First-principles data

HSE06 on r2SCAN geometries run on additional gallium atom in an amorphous SiBCN matrix containing 8% hydrogen, charge q = +3, EF − E_VBM = Eg/2, mean of the per-cell minimum-energy sites (remark: not checked against measurements; the glass is a bond-switching model; the guest binds to a flaw of the glass in some cells; the glass settled further in some cells) finished: solution energy (against a free Ga atom) = -0.55 eV
LAK on r2SCAN geometries run on InGaZnO₄ (amorphous, low density, 5.24 g/cm³), In atom (bonded to 5 O; 2.78 Å from the defect) at interstitial H (charge -1; as a hydroxyl; nearest metals In at 2.6 Å, In at 2.6 Å, Ga at 2.7 Å, Ga at 2.8 Å and In at 2.8 Å) (remark: such values missed their lab check, which had only other elements; a learned potential made the glass; metals trap two of the electrons, and in HSE06 such forms are almost never as stable as charge +1) finished: quadrupole coupling C_Q of ¹¹⁵In = -313 MHz